Q: What does r2SCAN+rVV10 give for the etch step (*Si)(*SiH)2SiF + HF(g) + HF(g) → (*SiH)2SiF2 + *SiH + HF(g) (HF breaking the Si-Si back bond, with a second HF as the proton's relay) on (110)-oriented silicon in which every top surface atom carries one H atom (supercell cross-section 1.25 nm²) (remark: its k-points omit Γ, so the gap may be too wide)?
A: The energy of the highest occupied state of the initial slab, referenced to vacuum is -5.45 eV, the lowest unoccupied level of the slab relative to the vacuum level before reaction is -3.37 eV, the top of the slab's occupied states relative to vacuum at the end of the step, with any evolved gas removed is -5.69 eV and the lowest unoccupied eigenvalue of the reacted slab, referenced to the vacuum level, with no gas-phase products present is -3.58 eV.

Q: What does r2SCAN+rVV10 give for the etch step (*N)2(*NH)SiH + HF(g) + H2O(g) → (*N)2SiHF···*NH2 + H2O(g) (HF adding across the Si-N back bond (to *NH), with H2O as the proton's relay) on β-Si$_{3}$N$_{4}$(0001) with surface group densities of 6.0 nm⁻² for NH$_{2}$ and 6.0 nm⁻² for NH (supercell cross-section 1.50 nm²)?
A: The top of the slab's occupied states relative to vacuum at the end of the step, with any evolved gas removed is -4.47 eV, the lowest unoccupied eigenvalue of the reacted slab, referenced to the vacuum level, with no gas-phase products present is -0.68 eV and the shift in the out-of-plane dipole per cell relative to the pre-step surface (positive toward vacuum, after reaction and loss of any volatile product) is -0.13 e Å.

Task: estimate the r2SCAN+rVV10 result for the etch step (*CH2)(*O)2SiF + H2O(g) → (*CH2)(*O)SiF(OH) + *OH (H2O breaking the Si-O back bond; CH2 in place of one of the site's O neighbours) on hydroxylated α-cristobalite SiO$_{2}$(101) (4.9 OH/nm², single silanols) (supercell cross-section 1.63 nm²).
Answer: energy of the highest occupied state of the initial slab, referenced to vacuum -8.19 eV, lowest unoccupied level of the slab relative to the vacuum level before reaction -1.49 eV and change in surface-normal dipole per cell at the TS vs. the pre-reaction surface (outward positive) 0.27 e Å

Q: What does HSE06//r2SCAN+rVV10 give for anatase TiO$_{2}$(101) with 2.6 HF per nm² adsorbed on the clean surface (1.16 nm^2 surface supercell)?
A: The E$_{v}$ of the slab relative to E$_{vac}$ is -8.56 eV and the absolute conduction band edge energy of the slab (vacuum scale) is -4.67 eV.

Task: estimate the r2SCAN+rVV10 result for the etch step (*Ge)(*Si)(*SiCl)GeCl + HCl(g) → (*Si)(*SiCl)GeCl2 + *GeH (HCl breaking the Ge-Ge back bond) on Si0.5Ge0.5(100)-(2×1), with one Cl on each dimer atom (at the Ge that starts bonded to Cl at 2.16, Si at 2.40, Si at 2.47 and Ge at 2.44 Å, whose 2.44 Å bond breaks, 1.22 nm² cell) (remark: its k-points omit Γ, so the gap may be too wide; one random arrangement of the alloy).
Answer: energy of the highest occupied state of the initial slab, referenced to vacuum -6.30 eV and lowest unoccupied level of the slab relative to the vacuum level before reaction -4.82 eV

Q: What does r2SCAN+rVV10 give for the etch step (*Ge)2(*GeH)GeH + H2O(g) → (*Ge)2GeH(OH) + *GeH2 (H2O breaking the Ge-Ge dimer bond) on (2×1) Ge(100) with one hydrogen atom chemisorbed on each atom of the surface dimers (supercell cross-section 1.28 nm²) (remark: its k-points omit Γ, so the gap may be too wide)?
A: The energy of the highest occupied state of the initial slab, referenced to vacuum is -4.92 eV and the lowest unoccupied level of the slab relative to the vacuum level before reaction is -3.54 eV.

Task: estimate the HSE06//r2SCAN+rVV10 result for fluorinated monoclinic HfO2(001), with 7.6 bridging F per nm², after replacing 3.8 O per nm² by 2 F each (1.05 nm² cell) (remark: the starting surface has a lower form).
Answer: E$_{v}$ of the slab relative to E$_{vac}$ -10.24 eV and absolute conduction band edge energy of the slab (vacuum scale) -4.36 eV

Task: estimate the r2SCAN+rVV10 result for the etch step (*C)3SiH + HF(g) + H2O(g) → (*C)3SiF + H2(g) + H2O(g) (HF replacing H, with H2O as the proton's relay) on 4H-SiC(0001) with a monolayer of H (one on each outermost Si atom) (supercell cross-section 0.98 nm²) (remark: on the hexagonally stacked one of this polytype's two terraces).
Answer: top of the slab's occupied states relative to vacuum at the end of the step, with any evolved gas removed -6.31 eV, lowest unoccupied eigenvalue of the reacted slab, referenced to the vacuum level, with no gas-phase products present -3.49 eV and shift in the out-of-plane dipole per cell relative to the pre-step surface (positive toward vacuum, after reaction and loss of any volatile product) -0.10 e Å